r2SCAN+rVV10 predicts that the (0001) surface of ScInSe3 (R3m) has a surface energy of 0.16 J m⁻².

DFT-PBEsol predicts that the (111) surface of LaPaO4 (I41/amd) has a surface energy of 0.87 J m⁻².

DFT-r2SCAN gives the (01-15) surface of TaW2Mo2 (R-3m) a surface energy of 3.22 J m⁻².

DFT-r2SCAN predicts that the (10-14) surface of MgNi3Cu2 (R3m) has a surface energy of 1.74 J m⁻².

DFT-r2SCAN predicts that the (10-11) surface of ZrOsB (P-62m) has a surface energy of 2.99 J m⁻².

DFT-r2SCAN gives the (011) surface of TiNb3Re2B4 (Pmm2) a surface energy of 2.88 J m⁻².

DFT-r2SCAN gives the (110) surface of Hf2ZrN (Cmmm) a surface energy of 2.18 J m⁻².

DFT-r2SCAN gives the (0001) surface of InZr2CS2 (P-3m1) a surface energy of 0.05 J m⁻².

DFT-r2SCAN gives the (100) surface of HoOF (Pnma) a surface energy of 1.00 J m⁻².

DFT-r2SCAN predicts that the (110) surface of Gd3ZrO5N (Cmc21) has a surface energy of 1.09 J m⁻².

r2SCAN+rVV10 gives the (001) surface of (COS)(CO2)7 (P21) a surface energy of 0.08 J m⁻².

DFT-r2SCAN predicts that the (101) surface of CuZnSi3N5 (P21) has a surface energy of 1.60 J m⁻².

DFT-r2SCAN predicts that the (100) surface of Cs2KGdH6 (Fm-3m) has a surface energy of 0.29 J m⁻².

r2SCAN+U predicts that the (111) surface of Ge2MoO6 (P21/c) has a surface energy of 1.17 J m⁻².

r2SCAN+rVV10 gives the (0001) surface of AcSCl (R-3m) a surface energy of 0.33 J m⁻².

DFT-r2SCAN gives the (010) surface of ErLuNi (Pnma) (no spin) a surface energy of 1.22 J m⁻².